PW91 predicts that orthorhombic TaNbN2 in Pmma (uniaxial [010] strain of +1%) has a density of states within about 0.2 eV of the Fermi level of 0.184 states/eV per atom. LDA predicts that hexagonal Ti6GaSb in P-6m2 has a density of states within about 0.2 eV of the Fermi level of 1.025 states/eV per atom.